| compound | symmetry | case | functional | remark | result |
|---|---|---|---|---|---|
| Pt5Si | P-62m | - | PET-OMat-S (machine-learned potential) | without LO-TO splitting | highest zone-center phonon 182 cm-1 |
| MnFeAu4Zn2 | P4/mmm | - | DFT (r2SCAN) | - | lattice constant a 4.352 Å; lattice constant c 6.646 Å; density 13.58 g/cm³; mean distance to the nearest neighbour 2.727 Å |
| ordered CdS0.5Se0.25Te0.25 | Pmm2 | - | Stillinger-Weber (force field) | - | energy relative to the P-4m2 order 0.843 meV/atom |
| diantimony trisulfide (Sb2S3) | - | isolated sheet, uniaxial ε = -1.6% along the shortest lattice translation | DFT (r2SCAN) | - | calculated band gap 1.7 eV |
| Ta7Co6 mu phase | - | at 3 GPa | DFT (PBEsol) | - | volume 14 Å³/atom |
| TiTeSe2 | Pm | +3.6% uniaxial strain along [100], other dimensions held | r2SCAN+D3(BJ) | doubtful: the average over energy may be far from the value at the Fermi level itself, and can even change the other way | density of states within about 0.2 eV of the Fermi level 0.184 states/eV per atom |
| LiNCO | R3m | - | GW (G0W0@r2SCAN) | - | calculated smallest direct gap 8.261 eV |
| Fe2Rh5Pd | I4/mmm | - | DFT (PBEsol) | - | magnetic moment 0.0 μB/atom |
| AgMn2SbTe4 | I-42m | - | DFT (r2SCAN) | not the ground state | density 5.133 g/cm³; mean distance to the nearest neighbour 2.784 Å; lattice constant a 6.509 Å; lattice constant c 12.98 Å; mean distance from the Mn site to its 4 nearest neighbours 2.748 Å |
| LaZnAl2Sn | I4mm | - | vdW-DF-C09 | - | density of states within about 0.2 eV of the Fermi level 0.505 states/eV per atom |
| Ir2NiSn | P4/mmm | - | DFT (PBEsol) | without LO-TO splitting | highest zone-center phonon 224 cm-1 |
| ordered Mg0.5Zn0.5S0.5Te0.25Se0.25 | Pm | - | SOGGA11-X | - | calculated smallest direct gap 3.880 eV; median energy of the optical transitions 8.720 eV |
| ordered Ta1.5Nb0.5O5 | Cm | - | DFT (r2SCAN) | doubtful | hole mass (harmonic mean over directions) 2.124 m_e |
| VNbO5 | P4/nmm | - | PET-OMAD-S+D3(BJ) (machine-learned potential) | - | volume 13 Å³/atom |
| TiGe3 | Cmcm | at the lattice parameters of ScGe3 | DFT (r2SCAN) | - | calculated band gap 0.0 eV |
| Mn3B | Pnma | at the lattice parameters of Mn3C | DFT (r2SCAN) | - | mean distance to the nearest neighbour 2.008 Å; mean distance from the B site to its 6 nearest neighbours 2.016 Å |
| Ti4GaC3 MAX phase | - | +1% biaxial strain parallel to (0001) | DFT (PBEsol) | - | density of states within about 0.4 eV of the Fermi level 0.261 states/eV per atom; energy relative to the unstrained cell 3.175 meV/atom; mean in-plane stress, positive in tension 4.371 GPa |
| BaAg2SiO3Se | Cmm2 | -2% biaxial strain parallel to (100) | DFT (r2SCAN) | - | calculated smallest direct gap 0.926 eV |
| Sn2WMoTe8 | P3m1 | - | DFT (LDA) | - | reflectance at 589 nm 45.22 %; refractive index at 589 nm 3.643; extinction coefficient at 589 nm 2.245; refractive index at 193 nm 1.123; extinction coefficient at 193 nm 2.123 |
| CuInGa4Se8 | P-42m | - | DFT (PBEsol) | - | lattice constant a 5.466 Å; lattice constant c 11.27 Å; density 5.370 g/cm³; mean distance to the nearest neighbour 2.443 Å |
| Pu2Pd2In | P4/mbm | - | PET-OMat-S (machine-learned potential) | not the ground state | bulk modulus 77 GPa |
| Nb3Mo13 | Amm2 | - | N12 | - | calculated band gap 0.0 eV |
| ordered Mg0.5Hg0.5S0.25Te0.75 | P3m1 | - | hybrid DFT (HSE06) | - | calculated band gap 0.4 eV |
| Ti3V3MoFe | R-3 | - | hybrid DFT (HSE06) | - | formation energy 0.2 eV/atom |